| crystal | method | calculated Eg^dir [eV] | measured |
|---|---|---|---|
| fluorite ThO₂ | HSE06 hybrid DFT | 6.22 | band gap 5.75 eV |